Calculated properties

| Formula | Symmetry | Functional | Reflectance at 450 nm [%] | Reflectance at 550 nm [%] | Reflectance at 633 nm [%] | Reflectance at 650 nm [%] |
|---|---|---|---|---|---|---|
| Ca3Cu4Zn4 | Immm | r2SCAN meta-GGA | 69 | 75 | 79 | 80 |
| V2Ni6Pd | C2/m | r2SCAN meta-GGA | 71 | 71 | 71 | 70 |
| WFeRh2 | I4/mmm | r2SCAN meta-GGA | 60 | 62 | 61 | 61 |
| Lu2RuRh | Fm-3m | r2SCAN meta-GGA | 35 | 40 | 56 | 58 |
| Sr3CrV2O9 | P-3m1 | r²SCAN+U | 22 | 35 | 22 | 21 |
| Zr6NbPd5 | Immm | r2SCAN meta-GGA | 49 | 56 | 62 | 65 |
| Pd5GaBi | P4/mmm | r2SCAN meta-GGA | 60 | 66 | 68 | 69 |
| Ni2RhSb6 | P-31m | r2SCAN meta-GGA | 66 | 67 | 64 | 63 |
| Y7Ir3 | P63mc | r2SCAN meta-GGA | 49 | 44 | 54 | 55 |
| Y3RuBr3 | P21/m | r²SCAN+rVV10 | 27 | 36 | 33 | 32 |
| La2Au3Si | Fmmm | r2SCAN meta-GGA | 41 | 52 | 56 | 56 |
| Cr2IrC | R3m | r2SCAN meta-GGA | 67 | 67 | 63 | 63 |
| ZrCoGa5 | P4/mmm | r2SCAN meta-GGA | 53 | 47 | 50 | 52 |
| Y3Ni2In4 | P-6 | r2SCAN meta-GGA | 50 | 54 | 56 | 55 |
| Y3Al2Si4 | C2/m | r2SCAN meta-GGA | 53 | 61 | 63 | 63 |
| TiNb3 | P4/mmm | r2SCAN meta-GGA | 52 | 49 | 58 | 61 |
| MgHfAuIn | P4mm | r2SCAN meta-GGA | 56 | 56 | 57 | 60 |
| Co4RhIr | F-43m | r2SCAN meta-GGA | 49 | 57 | 67 | 67 |
| Mg3Cu8In | P3m1 | r2SCAN meta-GGA | 64 | 67 | 72 | 73 |
| Sc5CAs2 | Pbam | r2SCAN meta-GGA | 39 | 28 | 35 | 36 |
| Mg3Rh2Ga2 | R-3m | r2SCAN meta-GGA | 47 | 52 | 53 | 54 |
| Ba2LaMg | P4mm | r2SCAN meta-GGA | 53 | 56 | 56 | 57 |
| Zr2AuAl2 | P4/mbm | r2SCAN meta-GGA | 52 | 50 | 51 | 51 |
| Sc2AgAu | Fm-3m | r2SCAN meta-GGA | 33 | 27 | 44 | 48 |